DFT results

DFT (r2SCAN) predicts that low-density a-InGaZnO4 (5.24 g/cm³) with interstitial O (peroxide site, bond lengths at q = 0: O(1)–Ga 1.89 Å, O(1)–Zn 2.11 Å, O(2)–Ga 1.93 Å, O(2)–Zn 2.18 Å) (remark: a learned potential made the glass; not checked against measurements, and a related check on crystals missed; a single hole may be bound too weakly; one site in one model; a lower form of another sort isn't counted) has a (0/-) level's depth below the conduction band minimum of 0.43 eV and a (0/-) level relative to the valence band maximum of 0.92 eV.